{"formula": "2H-MoTe2 (P63/mmc) with F on 1% of the Te sites (2.6×10²⁰ cm⁻³)", "case": "bulk layered crystal, periodic array of neutral dopants, at the undoped r2SCAN+rVV10 lattice, site symmetry m, no spin-orbit coupling", "xc": "TASK on r2SCAN+rVV10 geometries", "remark": "not checked against measurements; another form is close in energy, and other methods may prefer it", "calculated mean energy of the majority-spin in-gap impurity band above the valence band maximum [eV]": 0.29, "calculated lower edge of the majority-spin in-gap impurity band relative to the VBM [eV]": 0.28, "calculated majority-spin in-gap impurity band maximum above the valence band edge [eV]": 0.29, "fractional occupation of the majority-spin impurity band in the band gap [%]": 100, "F contribution to the majority-spin impurity band in the band gap [%]": 4, "in-gap IB weight on the NN atoms of F (majority spin, ↑) [%]": 53}